Simulation summary

compound, symmetry, system, method, DOS near EF (about ±0.4 eV) [states/eV per atom]
Cu2 Nb1 Sn4 Zr1, Cm, at 16 GPa, BEEF-vdW, 0.304